First-principles data

[r²SCAN] Mo interstitial in a-Al₃O₃N, charge 0, mean over cells (remark: not checked against measurements; a learned potential made the glass; an electronic state is unsure): barrier to diffuse 10 Å from its lowest-energy site = 3.57 eV
[r²SCAN] zinc-blende SiC (3C, F-43m) with 3.12% Se substitution on the C sublattice (1.5×10²¹ dopants/cm³), periodic array of neutral dopants, at the undoped r2SCAN lattice (remark: not checked against measurements): Δ_SOC(EF − EC) for the undoped host with rigid bands at the same electron concentration n = 0.000 eV
[HSE06] HfSiO₄ (I4₁/amd, #141), B–P defect pair (B_Si–P_Si), charge -1, spin 1/2, about C1 symmetry, nucleus: P with 4 O at 1.60 to 1.68 Å, part of the defect and with the most spin (remark: this charge is never the stable one; the isotropic part lacks core polarization): A_iso(³¹P) = 2943 MHz, axial hyperfine parameter b of phosphorus-31 (with A∥ = a + 2b) = 131 MHz
[HSE06] wurtzite GaN, Sc–Zn defect pair (Sc_Ga–Zn_Ga), charge 0, spin 1/2, about Cs symmetry, nucleus: Ga with 4 N at 1.93 to 1.96 Å, 1.95 Å from the atom with the most spin (remark: the isotropic part lacks core polarization): principal value of A(⁶⁹Ga) closest to zero = -83.6 MHz, intermediate-magnitude principal value of the ⁶⁹Ga hyperfine tensor = -86.5 MHz, ⁶⁹Ga principal hyperfine coupling constant (largest in magnitude) = -86.6 MHz